{"compound": "YPbPO", "space_group": "P4/mmm", "method": "DFT (PBE)", "lowest optical phonon at the zone centre (negative if imaginary) [cm⁻¹]": -225.6}
{"compound": "MgAl2HfO6", "space_group": "R32", "method": "SCAN", "calculated band gap [eV]": 4.34}
{"compound": "CuZn2Te3 (copper zinc telluride)", "space_group": "P3m1", "system": "at a pressure of 2 GPa", "method": "PW91", "density of states within about 0.2 eV of the Fermi level [states/eV per atom]": 0.380}
{"compound": "GeSiN2O", "space_group": "P2_1", "system": "+2% isotropic strain within the (100) plane", "method": "DFT (PBE)", "energy relative to the unstrained cell [meV/atom]": 7.230, "mean in-plane stress, positive in tension [GPa]": 4.519}
{"compound": "Bi2CdS4 (bismuth cadmium sulfide)", "space_group": "I-42d", "method": "HSE03", "calculated band gap [eV]": 1.38}
{"compound": "TaNbMo2", "space_group": "P2/m", "method": "DFT (PBEsol)", "volume [Å³/atom]": 16.3}
{"compound": "BaRu2P2 (barium ruthenium phosphide)", "space_group": "I4/mmm", "method": "RPBE", "volume [Å³/atom]": 20.6}
{"compound": "TiO2 (titanium oxide)", "space_group": "P3_221", "system": "+0.8% isotropic strain within the (0001) plane", "method": "PBE0", "calculated band gap [eV]": 5.79, "experiment": "unstrained TiO2 (phase not stated): band gap 3.2 eV"}